Computed values

baddeleyite (zirconia), Al at an interstitial site (Alᵢ) by DFT-r2SCAN (remark: a lower state may be missing) -> N_unpaired (q = +3) 0.0, N_unpaired (q = +2) 1, N_unpaired (q = +1) 0.0
3C-silicon carbide, Nb atom occupying a C lattice site (Nb_C) by DFT-r2SCAN (remark: the spin is unsure) -> N_unpaired (q = +3) 0.0, N_unpaired (q = +2) 1, N_unpaired (q = +1) 0.0, m_loc(Nb), q = +2, PAW-sphere projection 0.38 Bohr magnetons
wurtzite cadmium selenide, N at an interstitial site (Nᵢ) by r2SCAN+rVV10 (remark: the spin is unsure; a lower state may be missing) -> N_unpaired (q = +1) 2, N_unpaired (q = 0) 1, N_unpaired (q = -1) 0.0, m_loc(N), q = +1, PAW-sphere projection 0.71 Bohr magnetons, m_loc(N), q = 0, PAW-sphere projection 0.51 Bohr magnetons
ordered Hf₀.₅Zr₀.₅O₂ [Cmmm], Br atom occupying an O lattice site (Br_O), Wyckoff 4g, CN = 1 (Hf) + 2 (Zr), ⟨d⟩ = 2.10 Å by DFT-r2SCAN -> N_unpaired (q = +1) 0.0, N_unpaired (q = 0) 1
cubic yttrium oxide [Ia-3], Ca atom occupying an Y lattice site (Ca_Y), 8a site, CN = 6 (O), d_avg = 2.28 Å by DFT-r2SCAN -> N_unpaired (q = 0) 1, N_unpaired (q = -1) 0.0
low quartz (silica), Cu at an interstitial site (Cuᵢ) by DFT-r2SCAN (remark: the spin is unsure; a lower state may be missing) -> N_unpaired (q = +2) 1, N_unpaired (q = +1) 0.0, N_unpaired (q = -1) 0.0, m_loc(Cu), q = +2, PAW-sphere projection 0.68 Bohr magnetons
wurtzite CdS [P63mc], Ti on Cd's site by r2SCAN+rVV10 (remark: the spin is unsure) -> N_unpaired (q = +2) 0.0, N_unpaired (q = +1) 1, N_unpaired (q = 0) 2, m_loc(Ti), q = +1, PAW-sphere projection 0.88 Bohr magnetons, m_loc(Ti), q = 0, PAW-sphere projection 1.56 Bohr magnetons
rhombohedral yttrium oxyfluoride, Si atom occupying an O lattice site (Si_O) by DFT-r2SCAN -> N_unpaired (q = -3) 1, N_unpaired (q = -4) 0.0
GaP (gallium phosphide), Co at an interstitial site (Coᵢ) by DFT-r2SCAN (remark: a lower state may be missing) -> N_unpaired (q = +1) 2, N_unpaired (q = 0) 1, N_unpaired (q = -1) 0.0, m_loc(Co), q = +1, PAW-sphere projection 1.79 Bohr magnetons, m_loc(Co), q = 0, PAW-sphere projection 0.99 Bohr magnetons
GaN (gallium nitride), As at an interstitial site (Asᵢ) by DFT-r2SCAN (remark: the spin is unsure; a lower state may be missing) -> N_unpaired (q = +3) 0.0, N_unpaired (q = +1) 0.0, N_unpaired (q = 0) 1, N_unpaired (q = -1) 0.0, m_loc(As), q = 0, PAW-sphere projection 0.31 Bohr magnetons
ZnInGaO4 [R3m], Sb on In's site by DFT-r2SCAN -> N_unpaired (q = +2) 0.0, N_unpaired (q = +1) 1
ZnO (zinc oxide), Ti at an interstitial site (Tiᵢ) by DFT-r2SCAN (remark: the spin is unsure; a lower state may be missing) -> N_unpaired (q = +4) 0.0, N_unpaired (q = +3) 1
2H-molybdenum diselenide, As atom occupying a Mo lattice site (As_Mo) by r2SCAN+rVV10 (remark: the spin is unsure) -> N_unpaired (q = 0) 1, N_unpaired (q = -1) 0.0, m_loc(As), q = 0, PAW-sphere projection 0.00 Bohr magnetons
Si (silicon), Mn at an interstitial site (Mnᵢ) by DFT-r2SCAN (remark: a lower state may be missing) -> N_unpaired (q = +2) 5, N_unpaired (q = +1) 4, N_unpaired (q = 0) 3, m_loc(Mn), q = +2, PAW-sphere projection 3.82 Bohr magnetons, m_loc(Mn), q = +1, PAW-sphere projection 3.31 Bohr magnetons, m_loc(Mn), q = 0, PAW-sphere projection 2.90 Bohr magnetons
diamond-cubic Ge [Fd-3m], K on Ge's site by DFT-r2SCAN -> N_unpaired (q = -1) 0.0, N_unpaired (q = -2) 1, N_unpaired (q = -3) 0.0, m_loc(K), q = -2, PAW-sphere projection 0.02 Bohr magnetons
AlAs (aluminum arsenide), Si atom occupying an Al lattice site (Si_Al) by DFT-r2SCAN -> N_unpaired (q = +1) 0.0, N_unpaired (q = 0) 1
ferroelectric lithium tantalate, Mg at an interstitial site (Mgᵢ) by DFT-r2SCAN (remark: a lower state may be missing) -> N_unpaired (q = +1) 1
rutile titanium dioxide [P4₂/mnm], Cu atom occupying a Ti lattice site (Cu_Ti) by DFT-r2SCAN (remark: the spin is unsure) -> N_unpaired (q = -1) 2, N_unpaired (q = -2) 1, N_unpaired (q = -3) 0.0, m_loc(Cu), q = -1, PAW-sphere projection 0.97 Bohr magnetons, m_loc(Cu), q = -2, PAW-sphere projection 0.67 Bohr magnetons
ZnTe (zinc telluride), Sb atom occupying a Zn lattice site (Sb_Zn) by r2SCAN+rVV10 -> N_unpaired (q = +2) 1, N_unpaired (q = +1) 0.0, N_unpaired (q = 0) 1, N_unpaired (q = -1) 0.0, N_unpaired (q = -2) 1, m_loc(Sb), q = +2, PAW-sphere projection 0.08 Bohr magnetons
β-silicon nitride, Be atom occupying a Si lattice site (Be_Si) by DFT-r2SCAN (remark: the spin is unsure) -> N_unpaired (q = 0) 2, N_unpaired (q = -1) 1, N_unpaired (q = -2) 0.0, m_loc(Be), q = 0, PAW-sphere projection -0.02 Bohr magnetons, m_loc(Be), q = -1, PAW-sphere projection -0.01 Bohr magnetons
ordered Sc₀.₁₂₅Al₀.₈₇₅N [Cm], C atom occupying a N lattice site (C_N), ordered alloy, site 4b, coordination 3 Al + 1 Sc, mean host bond length 1.91 Å by DFT-r2SCAN (remark: the spin is unsure) -> N_unpaired (q = +5) 0.0, N_unpaired (q = +4) 1, N_unpaired (q = +3) 0.0, N_unpaired (q = 0) 1, N_unpaired (q = -1) 0.0, m_loc(C), q = +4, PAW-sphere projection 0.33 Bohr magnetons
GaSb (gallium antimonide), Ru at an interstitial site (Ruᵢ) by r2SCAN+rVV10 (remark: the spin is unsure; a lower state may be missing; the guest may have taken a host atom's site) -> N_unpaired (q = +1) 1, m_loc(Ru), q = +1, PAW-sphere projection 0.59 Bohr magnetons
B-tantalum pentoxide [C2/c], B atom occupying a Ta lattice site (B_Ta) by DFT-r2SCAN -> N_unpaired (q = +4) 0.0, N_unpaired (q = +3) 1, N_unpaired (q = +2) 0.0, N_unpaired (q = +1) 1, N_unpaired (q = 0) 0.0, N_unpaired (q = -2) 0.0
C [Fd-3m], interstitial B by DFT-r2SCAN (remark: the spin is unsure; a lower state may be missing; the guest may have taken a host atom's site) -> N_unpaired (q = 0) 1, N_unpaired (q = -2) 1
cubic boron arsenide, Zn dopant on a B site by DFT-r2SCAN -> N_unpaired (q = 0) 1, N_unpaired (q = -1) 0.0, m_loc(Zn), q = 0, PAW-sphere projection 0.07 Bohr magnetons
GaAs (gallium arsenide), Mn atom occupying a Ga lattice site (Mn_Ga) by DFT-r2SCAN -> N_unpaired (q = 0) 4, N_unpaired (q = -1) 5, m_loc(Mn), q = 0, PAW-sphere projection 4.04 Bohr magnetons, m_loc(Mn), q = -1, PAW-sphere projection 4.20 Bohr magnetons
In4AsP3 [P-43m], interstitial Ta, an ordered alloy by r2SCAN+rVV10 (remark: the spin is unsure; a lower state may be missing) -> N_unpaired (q = +5) 0.0, N_unpaired (q = +4) 1, N_unpaired (q = +3) 2, N_unpaired (q = +2) 1, m_loc(Ta), q = +4, PAW-sphere projection 0.37 Bohr magnetons, m_loc(Ta), q = +3, PAW-sphere projection 0.75 Bohr magnetons
ferroelectric orthorhombic hafnium oxide, C atom occupying an O lattice site (C_O), substitutional site 4a, first coordination shell 4 × Hf and 3 × O, average site-to-neighbour distance 2.33 Å by DFT-r2SCAN -> N_unpaired (q = +6) 0.0, N_unpaired (q = +4) 0.0, N_unpaired (q = +3) 1, N_unpaired (q = +2) 0.0, N_unpaired (q = +1) 1, N_unpaired (q = 0) 0.0
InAs (indium arsenide), Pt at an interstitial site (Ptᵢ) by r2SCAN+rVV10 (remark: the spin is unsure; a lower state may be missing) -> N_unpaired (q = +1) 1, N_unpaired (q = 0) 0.0, m_loc(Pt), q = +1, PAW-sphere projection 0.19 Bohr magnetons
cubic perovskite strontium titanate, Ru atom occupying a Ti lattice site (Ru_Ti) by DFT-r2SCAN (remark: the spin is unsure) -> N_unpaired (q = +4) 0.0, N_unpaired (q = +3) 1, N_unpaired (q = +2) 2, N_unpaired (q = +1) 3, N_unpaired (q = 0) 2, N_unpaired (q = -1) 1
zinc-blende Ge₀.₅Si₀.₅, O atom occupying a Ge lattice site (O_Ge) by DFT-r2SCAN -> N_unpaired (q = 0) 0.0, N_unpaired (q = -1) 1, m_loc(O), q = -1, PAW-sphere projection 0.01 Bohr magnetons
AlSb (aluminum antimonide), Cu at an interstitial site (Cuᵢ) by r2SCAN+rVV10 (remark: a lower state may be missing; the guest may have taken a host atom's site) -> N_unpaired (q = -1) 0.0